ωB97X-D3(BJ) gives gaseous Si(NHMe) (name: (methylamido)silicon) a stockholder (Hirshfeld) charge on Si of 0.06 e, a Hirshfeld charge on the methylamido ligand of -0.06 e, a Hirshfeld ρ$_s$(Si) of 0.89 and a Hirshfeld spin population on the methylamido ligand of 0.11.
r²SCAN predicts that t-Hf$_{0.5}$Zr$_{0.5}$O$_2$:Ca (P42/nmc) with 3.12% Ca on the cation sublattice and 1.56% charge-compensating V_O on the O sublattice (epitaxially strained to the (111) plane of the polar phase at +2% biaxial strain, in its own lowest-energy orientation, single Zr$_{16}$Hf$_{15}$CaO$_{63}$ SQS) (remark: not checked against measurements; the tetragonal cell is distorted, and is tetragonal only on average) has a minimum pseudocubic lattice parameter of 5.110 angstrom, an intermediate pseudocubic lattice constant of 5.111 angstrom and a longest pseudocubic lattice parameter of 5.246 angstrom.
optB88-vdW//rev-vdW-DF2 gives HBr adsorbed on Si-terminated C54-TiSi2(111) precovered with 18.4 Si per nm² (1.36 nm² cell) (remark: the same calculation in rev-vdW-DF2 missed its lab check on clean surfaces; the surface itself rearranges; the layer rearranges into a lower form than its reference; an adsorbed state may be short-lived; the layer is metastable) an adsorbate binding energy (negative = attractive) of -1.00 eV and a ΔE$_{ads}$ relative to the clean surface (positive = weaker adsorption) of -0.71 eV.
HSE06 ΔSCF gives an O atom (bonded to 3 Al at 1.73 to 1.96 Å; 5.4 Å into the amorphous Al2O3 from the interface) in a stack of a-Al$_2$O$_3$/a-InGaZn$_4$O$_7$ stack (remark: atoms' shifts narrowly missed their lab check; one small model of the interface; includes this model's interface dipole) an E$_B$ − ⟨E$_B$⟩ for O 1s (average taken inside the amorphous InGaZn$_4$O$_7$) of 0.57 eV.